According to rev-vdW-DF2, the band of the C-C stretch of CH bonded to two C and Rh (mixed with the bend of CH bonded to two C and Rh; the highest in wavenumber of 3 such; 2 modes per cell) at the reacting site after the step RuCp2 → Ru(C5H5)* + C5H5* on adsorbate-free Rh(111) (1.0 nm² per periodic cell) (remark: such values missed their lab check in r2SCAN+rVV10; the product may have lower forms) has an intensity-weighted band center in the harmonic approximation of 1270 cm^-1. According to DFT-PBEsol, the band of the Mo-O stretch of O bonded to Mo (one mode per cell) at the reacting site before the step O-MoOCl3* + H2S → O-MoOCl2(SH)* + HCl (earlier: MoOCl4 binds at O-H and loses Cl as HCl) on α-cristobalite SiO₂(101) surface with 4.9 single silanol groups per nm² (1.6 nm² per periodic cell) (remark: such values missed their lab check in r2SCAN+rVV10) has an ω_harm of 1038 cm^-1. At the RPBE level, an oxygen dopant on a selenium site adjacent to a tungsten vacancy defect (O_Se–Vac_W) in 2H-tungsten diselenide (2H polytype, at the measured lattice, charge -2, C1 but nearly Cs symmetry, local vibrational mode: the 2nd highest of 3, an asymmetric W-O-W stretch) (remark: the ground state's spin is unsure) shows a harmonic vibrational frequency (72-site supercell, single k-point) of 451 cm^-1. At the rev-vdW-DF2 level, the band of the bend of OH bonded to two Al and Zn (the 3rd highest in wavenumber of 3 such; 2 modes per cell) at the reacting site after the step O-SiMe3* + ZnEt2 → O-ZnEt* + SiMe3Et (earlier: SiMe3(NMe2) binds at O-H and loses NMe2 as HNMe2) on (0001)-oriented α-Al₂O₃ with a hydroxylated surface (15.3 bridging OH sites/nm²) (1.4 nm² per periodic cell) (remark: such values missed their lab check in r2SCAN+rVV10; the product may have lower forms) shows an intensity-weighted band center in the harmonic approximation of 863 cm^-1. According to DFT-r2SCAN, a silicon dopant on a gallium site adjacent to interstitial hydrogen (Si_Ga–Hᵢ) in GaP (gallium phosphide) (charge 0, C3v symmetry, local vibrational mode: the highest of 4, mainly a stretch of Si-H) has a harmonic vibrational wavenumber of 1827 cm^-1, a harmonic vibrational frequency (64-site supercell, single k-point) of 1857 cm^-1, a harmonic vibrational frequency of the deuterated defect (H → D) of 1309 cm^-1 and an ω_harm (defect ²⁸Si → ³⁰Si) of 1826 cm^-1. At the rev-vdW-DF2 level, the band of the Mo-C stretch of CH3 bonded to Mo and Si (mixed with the skeletal bend at Si bonded to three C and three Mo; one mode per cell) at the reacting site before the step F* + SiMe3* → SiMe3F (earlier: SiMe3F dissociates at its bond to F) on adsorbate-free Mo(110) (1.1 nm² per periodic cell) (remark: such values missed their lab check in r2SCAN+rVV10) shows an ω_harm of 326 cm^-1. According to rev-vdW-DF2, the band of the bend of OH bonded to two Hf (the 2nd highest in wavenumber of 4 such; one mode per cell) at the reacting site after the step O-HfCl3* + H2O → O-HfCl2(OH)* + HCl (earlier: HfCl4 binds at O-H and loses Cl as HCl) on hydroxylated m-HfO₂(-111) with 2.3 terminal and 2.3 bridging OH groups per nm² (1.3 nm² per periodic cell) (remark: such values missed their lab check in r2SCAN+rVV10; the product may have lower forms) has an ω_harm of 758 cm^-1. At the r²SCAN+rVV10 level, the band of the antisymmetric deformation of CH3 bonded to Si (6 modes per cell) at the reacting site after the step SiMe3(NMe2) → SiMe3* + NMe2* on bare (10-10) surface of GaN (1.0 nm² per periodic cell) (remark: the product may have lower forms) shows an intensity-weighted band center in the harmonic approximation of 1448 cm^-1 and an ω_harm (D in place of H) of 1049 cm^-1.